First-principles data

DFT-r2SCAN gives tetragonal IrFe4Ru4 [I4/mmm] (remark: doubtful) an average volume per atom of 13 A^3/atom.